| formula | system | functional | Bader charge of the Ir atom (defect charge +2) [e] | Bader charge of the Ir atom (defect charge +1) [e] | Bader charge of the Ir atom (defect charge 0) [e] | Bader charge of the Ir atom (defect charge -1) [e] | Bader charge of the Ir atom (defect charge -2) [e] | Bader charge of the Ir atom (defect charge -3) [e] |
|---|---|---|---|---|---|---|---|---|
| rutile MgF2 | Ir_Mg defect | r2SCAN meta-GGA | 2.20 | 1.77 | 1.27 | 0.70 | -0.07 | -0.75 |